DFT results

BaCuGe3 (Fmm2)
functional: PBEsol
cell volume per atom: 20.5 Å3/atom